DFT results

Formula & Space group & System & Method & Remark & Surface energy [J/m²] \\
\hline
Co$_3$AgCu$_2$ & #156 & (11-20) face, 6.4 Å film & GGA-PBEsol & - & 1.90 \\
YTi$_2$Al$_4$ & #139 & (100) face, 10.3 Å film & rMS-RPBEl & doubtful: it includes the strain energy of another functional's geometry & 1.70 \\
ReCr$_2$O$_6$ & #136 & (101) face, 8.0 Å film & GGA-PBEsol & - & 1.48 \\
CdZnSeTe & #9 & (010) face, 4.3 Å film & PET-OMAD-S (machine-learned potential) & - & 0.26 \\
Li$_2$CaAg$_2$P$_2$ & #166 & (10-11) face, 10.9 Å film & r²SCAN & - & 1.00 \\
CaIrO3 & Pnma & (001) surface, 5.3 Å film & r²SCAN & - & 1.47 \\
Ir$_3$Al$_4$ & #166 & (0001) face, 13.5 Å film & GGA-PBEsol & - & 1.73 \\
KCuSe & #194 & (11-20) face, 4.1 Å film & GGA-PBEsol & - & 0.36 \\